Simulation summary

formula & symmetry & theory & remark & elastic stiffness constant C$_{44}$ [GPa] & elastic stiffness constant C$_{55}$ [GPa] & elastic stiffness constant C$_{66}$ [GPa] & elastic stiffness constant C$_{15}$ [GPa] & elastic stiffness constant C$_{25}$ [GPa] & elastic stiffness constant C$_{35}$ [GPa] \\
\hline
MnPdAsO$_{6}$ & C2/c & r²SCAN+U & elastically unstable & 31.6 & 75.9 & 93.3 & 7.8 & 6.4 & 11.5 \\